H-terminated Si0.5Ge0.5(100)-(2×1) with one H per dimer atom, reaction Si-H* + SiH2Cl2 → Si-SiH2Cl* + HCl (ligand exchange on a hydrogen-ended surface), 1.22 nm² cell | ωB97M-V//r2SCAN+rVV10 with a CCSD(T) cluster correction (remark: not checked against measurements; one random arrangement of the alloy) | activation barrier (from the adsorbed state): 2.14 eV | transition-state energy (relative to the separated reactants): 1.78 eV | reverse barrier (from the adsorbed products): 1.40 eV | overall barrier (largest rise from any state to a later one, desorption included): 2.14 eV
methylated amorphous SiO2 (a model of SiOCH), with 2.8 Si-CH3 and 1.4 OH per nm², reaction OH* + APTES → C9H22NO3Si* + H2O (APTES = (3-aminopropyl)triethoxysilane), 1.45 nm² cell | rev-vdW-DF2//r2SCAN+rVV10 (remark: r2SCAN+rVV10 missed its lab check on barriers; one patch of a glass that a learned potential made; the slab may have a lower form) | activation barrier (from the adsorbed state): 1.58 eV | transition-state energy (relative to the separated reactants): 0.28 eV